Formula; Space group; System; Theory; Remark; Result
*SiClF → *SiCl + *F on the Si/Ti-terminated Ti₅Si₃(0001) facet; -; -; harmonic transition-state theory on RPBE//rev-vdW-DF2; "its magnetic state may differ from rev-vdW-DF2's; the program warned about an electronic state; the barrier may be too low, as DFT didn't follow the whole path"; log10 k_b (s⁻¹ per site, unit coverages) at 300 °C 5.6
Cu₄Sc₃Si₄; Immm; r2SCAN structure, axes a < b < c; PBEsol + Boltzmann transport with a constant mean free path; "the same calculation in r2SCAN missed its lab check; so anisotropic that a polycrystal's value can lie far from the mean"; "apparent carrier concentration from the magnitude of the mean Hall coefficient at 295 K 0.797 ×10²² cm⁻³; Hall mobility at 295 K divided by the mean free path in nm 2.86 cm² V⁻¹ s⁻¹"
gaseous hydroxytrimethylsilane (SiMe3(OH)); -; "C atom (bonded to 3 H and Si; one of 3 alike), isolated molecule"; r2SCAN on r2SCAN+rVV10 geometries; -; "initial-state Bader charge of C (no core hole) -0.76 e; Bader charge on C in the core-hole state, including the charge of the hole -1.40 e; initial-state C 1s CLS range over like atoms (max − min) 0.08 eV"
substitutional gadolinium at the Zr site in the 180° polarization domain wall lying on (100) in Pca2_1 ZrO₂; -; with the tetragonal pattern reversed and the polar layers in register, charge -1, defect at (0, 0, 0) of the non-polar parent's cell, one defect per 51 Å² of wall, wall moving with oxygen crossing the cation plane; LDA on r2SCAN+rVV10 geometries; not checked against measurements; DW migration barrier, defect-free, same wall area 0.103 eV
D024 Pt₃Hf; P6₃/mmc; r2SCAN structure; r2SCAN+SOC; -; mean Fermi velocity v_F 5.23 ×10⁵ m/s
bare a-InGaZnO₄ surface; -; "C atom (in C5H5; bonded to H and 2 C; one of 4 alike) of reacted MgCp2 (split into C5H5Mg (on O and Zn) and C5H5 (on In)), coverage 0.86 per nm²"; r2SCAN ΔSCF on r2SCAN+rVV10 geometries; "not checked against measurements; one small patch, and a learned potential made the glass; other products may be lower"; "C 1s core-level shift with respect to C bound to H, 2 C and Mg in gas-phase magnesocene -0.61 eV; initial-state part of the C 1s shift (relative to C bonded to H, 2 C and Mg in gaseous MgCp2) 0.57 eV; final-state (screening) part of the C 1s shift (relative to C bonded to H, 2 C and Mg in gaseous MgCp2) -1.18 eV"
beta-Ga2O3; C2/m; N on O's site, threefold (two tetrahedral Ga neighbors) O site, neutral, 1 unpaired electron, 1e20 defects/cm³; r2SCAN + T-matrix and Boltzmann transport; "this method missed its lab check; leaves out scattering by the defect's spin or reorientation; the longest shear waves are probably too slow"; average phonon-defect relaxation rate 1/τ at 1 THz, force-constant change only 0.024 ns⁻¹
amorphous In-Ga oxide (In:Ga = 1:2); -; "H atom (neighbours Ga at 1.58 Å (which has 3 O), In at 2.20 Å (5 O); nearest O at 2.69 and 2.73 Å) at an O vacancy holding one H (charge 0; as H on metal; the missing O was bonded to 2 In and 1 Ga; nearest metals Ga at 1.6 Å, In at 2.2 Å, In at 2.7 Å, Ga at 3.1 Å and Ga at 3.4 Å)"; LAK on r2SCAN geometries; "a learned potential made the glass; this form is never the stable one in HSE06"; integrated s spin density within the atom's PAW sphere 0.008 electrons